When antimony atom replacing selenium in a free-standing InSe monolayer is calculated with rev-vdW-DF2 (remark: not checked against measurements), the E_f^0 referenced to solid antimony and solid selenium is 2.02 eV.
When H_ad–Zr_Mo complex, free-standing 2H-phase MoS2 single layer is calculated with r2SCAN+rVV10 (remark: the same atoms are lower as another defect; not checked against measurements), the formation energy when neutral (from hcp Zr, H2 gas and bcc Mo) is -0.27 eV.
We ran r2SCAN+rVV10 on substitutional Ir on the Mo site in freestanding 2H-MoSe2 monolayer (remark: a lower bound, as the guest's own compounds aren't counted; not checked against measurements) and found that its formation energy of the neutral defect, Mo-rich, relative to face-centred cubic Ir is 3.41 eV and its formation energy of the neutral defect, Se-rich, relative to face-centred cubic Ir is 1.37 eV.
When O2 on Se's site in free-standing monolayer 2H-WSe2 is calculated with r2SCAN+rVV10 (remark: a lower bound, as the guest's own compounds aren't counted; not checked against measurements), the formation energy in charge state 0, W-rich conditions, with O in equilibrium with O2 gas is -2.99 eV and the formation energy in charge state 0, Se-rich conditions, with O in equilibrium with O2 gas is -2.18 eV.
We ran rev-vdW-DF2 on Ag on Sn's site in free-standing monolayer 1T-SnS2 (remark: not checked against measurements) and found that its formation energy when neutral (from fcc Ag and α-Sn) is 2.56 eV.
We ran hybrid DFT (HSE06) on N on Se's site in free-standing monolayer 1T-PtSe2 (remark: a hybrid suits the metal reservoir poorly; not checked against measurements) and found that its defect formation energy in the neutral charge state, with chemical potentials set by N2 gas and solid Se is 3.64 eV.
We ran r2SCAN+rVV10 on Sn_B next to an adsorbed H atom in freestanding single-layer h-BN (remark: depends on the cell's size; a lower bound, as the guest's own compounds aren't counted; not checked against measurements) and found that its formation energy when neutral (B-rich, with Sn from α-Sn and H from H2 gas) is 4.19 eV and its formation energy when neutral (N-rich, with Sn from α-Sn and H from H2 gas) is 1.50 eV.
When substitutional Cu on the Te site in freestanding 2H-MoTe2 monolayer is calculated with rev-vdW-DF2 (remark: a lower bound, as the guest's own compounds aren't counted; not checked against measurements), the formation energy of the neutral defect, Mo-rich, relative to face-centred cubic Cu is 2.44 eV and the formation energy of the neutral defect, Te-rich, relative to face-centred cubic Cu is 2.70 eV.
We ran hybrid DFT (HSE06) on As on S's site in free-standing monolayer 1T-ZrS2 (remark: a lower bound, as the guest's own compounds aren't counted; not checked against measurements) and found that its E^f[D^0] at the Zr-rich limit, with solid As as the As reservoir is 0.42 eV and its E^f[D^0] at the S-rich limit, with solid As as the As reservoir is 3.06 eV.
We ran r2SCAN+rVV10 on Cl on S's site in free-standing monolayer 2H-WS2 (remark: not checked against measurements) and found that its neutral formation energy from Cl2 gas and α-S is 1.49 eV.
When monolayer puckered GeS (free-standing) containing Ga_Ge is calculated with r2SCAN+rVV10 (remark: not checked against measurements), the formation energy when neutral (from solid Ga and diamond-structure Ge) is 0.08 eV.
When palladium-doped penta-PdS2 monolayer, palladium on the sulfur site, free-standing is calculated with r2SCAN+rVV10 (remark: not checked against measurements), the formation energy when neutral (from fcc Pd and α-S) is 2.14 eV, the formation energy of the neutral defect under S-rich conditions is 2.79 eV and the formation energy of the neutral defect under Pd-rich conditions is 1.82 eV.
When In on Sn's site in free-standing monolayer SnSe (puckered) is calculated with hybrid DFT (HSE06) (remark: a lower bound, as the guest's own compounds aren't counted; not checked against measurements), the E^f[D^0] at the Sn-rich limit, with solid In as the In reservoir is 0.35 eV and the E^f[D^0] at the Se-rich limit, with solid In as the In reservoir is -0.44 eV.
We ran r2SCAN+rVV10 on free-standing single layer of 1T-ZrSe2 with one adsorbed aluminum atom (remark: depends on the cell's size; not checked against measurements) and found that its neutral-state formation energy with face-centred cubic aluminum as the reference phase is 1.10 eV.
We ran r2SCAN+rVV10 on O2 at the Se site of a free-standing CdI2-type (1T) HfSe2 monolayer (remark: depends on the cell's size; the same atoms are lower as another defect; not checked against measurements) and found that its defect formation energy in the neutral charge state, with chemical potentials set by O2 gas and solid Se is -4.53 eV.
We ran hybrid DFT (HSE06) on Sb_S point defect in suspended monolayer 1T-HfS2 (remark: a lower bound, as the guest's own compounds aren't counted; not checked against measurements) and found that its E^f[D^0] at the Hf-rich limit, with solid Sb as the Sb reservoir is 0.90 eV and its E^f[D^0] at the S-rich limit, with solid Sb as the Sb reservoir is 3.56 eV.